Computed values

formula; space group; system; functional; remark; result
tetragonal rutile SnO₂; -; (V_{O} + Al_{Sn}) complex, q = +2, S = 1/2, approximate Cs symmetry; DD-PBE0 on HSE06 geometries; -; "spin population summed over all Al atoms -0.01 electrons; spin population summed over all O atoms 1.02 electrons; spin population summed over all Sn atoms -0.01 electrons"
α-Al₂O₃; -; (Hᵢ + Mg_{Al}) complex, charge state +1, total spin 1/2, approximate point group C1; DD-PBE0 on HSE06 geometries; this charge is never the stable one; "spin population summed over all Al atoms -0.02 electrons; spin population summed over all H atoms 0.00 electrons; spin population summed over all Mg atoms 0.00 electrons; spin population summed over all O atoms 1.02 electrons"
2H-AlN; -; As_{Al} center, charge state -3, total spin 1/2, approximate point group C1; DD-PBE0 on HSE06 geometries; this charge is never the stable one; "spin population summed over all Al atoms 0.16 electrons; spin population summed over all As atoms 0.46 electrons; spin population summed over all N atoms 0.38 electrons"
β-Si₃N₄; P6₃/m, no. 176; (V_{N} + Al_{Si}) complex, defect charge -1, S = 1/2, N position (3 × Si, d_avg = 1.73 Å), ~Cs point symmetry; r2SCAN on HSE06 geometries; -; "spin population summed over all Al atoms 0.09 electrons; spin population summed over all N atoms 0.29 electrons; spin population summed over all Si atoms 0.62 electrons"
diamond cubic Si; Fd3̄m, no. 227; (S_{Si} + Al_{Si}) complex, q = 0, S = 1/2, approximate Cs symmetry; DD-PBE0 on HSE06 geometries; -; "spin population summed over all Al atoms 0.02 electrons; spin population summed over all S atoms 0.06 electrons; spin population summed over all Si atoms 0.93 electrons"
α-quartz SiO2; P3221; Al on Si's site next to F on O's site, charge +1, spin 1/2, about C1 symmetry; PBEsol on HSE06 geometries; HSE06, which gave the structure, may spread the hole too far; "spin population summed over all Al atoms -0.01 electrons; spin population summed over all F atoms 0.00 electrons; spin population summed over all O atoms 1.02 electrons; spin population summed over all Si atoms -0.01 electrons"
monoclinic HfO₂; P2₁/c, no. 14; (N_{O} + Al_{Hf}) complex, S = 1/2 center of charge +3 and roughly C1 symmetry, on the O site coordinated by 3 Hf at 2.08 Å on average; HSE06; -; "spin population summed over all Al atoms 0.01 electrons; spin population summed over all Hf atoms 0.03 electrons; spin population summed over all N atoms 0.57 electrons; spin population summed over all O atoms 0.39 electrons"
Si2N2O; Cmc21; Al on Si's site, charge 0, spin 1/2, about C1 symmetry; PBEsol on HSE06 geometries; -; "spin population summed over all Al atoms 0.00 electrons; spin population summed over all N atoms 0.87 electrons; spin population summed over all O atoms 0.13 electrons; spin population summed over all Si atoms 0.00 electrons"
ordered Hf₀.₅Zr₀.₅O₂; Pc, no. 7; Al_{Hf} center, polar orthorhombic phase, Hf and Zr in alternate (001) planes, charge +1, spin 1, about C1 symmetry; r2SCAN on HSE06 geometries; a lower, rearranged state exists; "spin population summed over all Al atoms -0.01 electrons; spin population summed over all Hf atoms -0.03 electrons; spin population summed over all O atoms 2.06 electrons; spin population summed over all Zr atoms -0.03 electrons"
4H-SiC; P6₃mc, no. 186; (V_{C} + Al_{Si}) complex, polytype: 4H, defect charge: 0, total spin: 1/2, C site: hexagonal, Si site: quasi-cubic, approx. defect point group: Cs; HSE06; -; "spin population summed over all Al atoms 0.02 electrons; spin population summed over all C atoms 0.25 electrons; spin population summed over all Si atoms 0.72 electrons"
monoclinic ZrO₂; -; Al_{Zr} center, charge state 0, total spin 1/2, approximate point group C1; DD-PBE0 on HSE06 geometries; a lower, rearranged state exists; "spin population summed over all Al atoms -0.01 electrons; spin population summed over all O atoms 1.03 electrons; spin population summed over all Zr atoms -0.03 electrons"
wurtzite ZnO; P63mc; Al on Zn's site next to a vacancy of Zn, charge 0, spin 1/2, about C1 symmetry; PBEsol on HSE06 geometries; -; "spin population summed over all Al atoms 0.00 electrons; spin population summed over all O atoms 0.87 electrons; spin population summed over all Zn atoms 0.13 electrons"